Computed values

crystal	space group	theory	result
Cs4Re6S13	C2/c	r2SCAN+rVV10 shifted to the HSE06 gap	refractive index at 589 nm (along b) 2.88; refractive index at 589 nm (at 12° from a) 2.96; refractive index at 589 nm (at 23° from c) 3.03
IO6PdTl	P312	r²SCAN	distance to the next valence band 0.54 eV